Hf3Au (No. 223) was studied in GGA-PBE, where its total magnetic moment per atom equals 0.00 μ_B/atom.
TiCl3 (No. 59) (no spin) was studied in r2SCAN+rVV10, where its mass per unit volume equals 2.71 g/cm^3 and its E_coh equals 4.19 eV atom⁻¹. Experiment gives TiCl3 (hexagonal) a density of 2.64 g/cm³ (298 K). Experiment gives TiCl3 (phase not stated) a cohesive energy of 3.93 eV per atom (heats of formation).
Within r²SCAN, TaNi2Be (No. 225) is found to have an enthalpy of formation of -0.23 eV atom⁻¹.
Within GGA-PBEsol, TlTcO3 (No. 227) is found to have a total magnetic moment per atom of 0.00 μ_B/atom.
W2O3I4 (No. 12) was studied in HSE06+D3, where its highest magnetic moment on any atom equals 0.29 μ_B and its net magnetization equals 0.00 T.
CsPb2FeO6 (C2/m) was studied in r2SCAN+rVV10, where its bulk modulus B equals 50 GPa.
Within HSE06, Cs2SnAs2 (No. 72) is found to have an enthalpy of formation of -0.51 eV atom⁻¹.
UNpTi (No. 187) was studied in r²SCAN, where its V/N equals 18.0 Å³ per atom.
Within r2SCAN+U, KVO2 (No. 122) is found to have a total magnetic moment per atom of 0.50 μ_B/atom.
Within the learned potential PET-MAD, at its own relaxed structure and not DFT's, CsLu2F7 (No. 65) is found to have a volume V from ML-potential-only geometry optimization of 15.66 Å³ per atom, a formation energy (MLIP relaxation, no DFT) of -4.094 eV atom⁻¹ and an energy above hull (E_hull) from relaxation with only a machine learning interatomic potential of 50 meV/atom.
KSbTeO6 (No. 74) was studied in r²SCAN, where its V/N equals 14.5 Å³ per atom.
NiMnIn2O6 (No. 14) was studied in r2SCAN+U, where its elastic shear modulus equals 87 GPa and its E equals 227 GPa.
LuNbPd2Sn2 (No. 122) was studied in HSE06, where its calculated band gap equals 0.91 eV.
Within r²SCAN, LiNdS2 (No. 166) is found to have an enthalpy of formation of -2.05 eV atom⁻¹.
Within GGA-PBE, Nb2WB2 (No. 127) is found to have a mass per unit volume of 10.52 g/cm^3, a decomposition energy ΔE_d (compound minus competing phases) of -1 meV/atom, an E_coh of 7.61 eV atom⁻¹ and a DOS at E_F of 0.27 per eV per atom.
Within r²SCAN, C1b MnPtSn is found to have an enthalpy of formation of -0.55 eV atom⁻¹.
Ti3TcN (No. 221) was studied in r²SCAN, where its highest magnetic moment on any atom equals 0.52 μ_B, its net magnetization equals 0.10 T, its abs((N_↑ − N_↓)/(N_↑ + N_↓)) at E_F equals 23 % and its ferromagnetic stabilization energy relative to the lowest competing magnetic order equals 6 meV per magnetic atom.
Mg2C (No. 225) was studied in AFQMC on cohesion (with the RPA's size correction), where its AFQMC atomization energy per atom equals 3.41 eV atom⁻¹ and its proportion of the cohesion energy arising from correlation effects equals 40 %.
CaZrN2 (No. 166) was studied in Slack's formula on r2SCAN's elastic constants, where its lattice thermal conductivity at room temperature from the Slack model equals 93.8 W m⁻¹ K⁻¹.
Mg3SiS4Br2 (No. 141) was studied in r²SCAN, where its calculated band gap equals 0.76 eV.
Within r²SCAN, ZrCo3B2 (No. 191) is found to have an elastic shear modulus of 145 GPa and an E of 367 GPa.
Within GGA-PBE, Ca4Be5B2N8 (No. 8) (no spin) is found to have an enthalpy of formation of -1.05 eV atom⁻¹.
Th3Sn2Se8 (No. 166) was studied in r2SCAN+rVV10, where its enthalpy of formation equals -1.43 eV atom⁻¹.
Within r²SCAN, LaGa6 (No. 125) is found to have an enthalpy of formation of -0.41 eV atom⁻¹.